Simulation summary

| Crystal | Case | Theory | Shortest nonbonded distance from adsorbate O to surface Ru [Å] |
|---|---|---|---|
| iPrOH adsorbed on Ru(0001), with a full layer of H in fcc hollows | coverage 0.99 per nm², intact | r²SCAN+rVV10 | 3.12 |